Computed values

HSE06 on r²SCAN geometries predicts that an O atom (bonded to 1 Ga and 3 Zn; 3.20 Å from the defect) at interstitial H (charge +1; as a hydroxyl; nearest metals Zn at 2.4 Å, Zn at 2.5 Å, Ga at 2.6 Å, Zn at 2.7 Å and Ga at 3.0 Å) in a-GaZnO (Ga:Zn = 2:1) (remark: such values missed their lab check; a learned potential made the glass; includes a lasting rearrangement of the glass; the sign means little, as η is near 1) has a quadrupole coupling C_Q of ¹⁷O of -2.72 MHz. HSE06 on r²SCAN geometries gives an O atom (bonded to 3 Ga at 1.82 to 1.95 Å) in a-GaZnO (Ga:Zn = 5:1) (quenched, defect-free, sample ID 5) (remark: such values missed their lab check; a learned potential made the glass) a quadrupole coupling C_Q of ¹⁷O of 6.50 MHz. DFT (r2SCAN) gives an O atom (bonded to 4 Ga at 1.83 to 2.10 Å) in a-InGaO (In:Ga = 1:2) (quenched, defect-free, sample ID 8) (remark: such values missed their lab check; a learned potential made the glass) a quadrupole coupling C_Q of ¹⁷O of -2.84 MHz and a field-gradient asymmetry η of 0.53.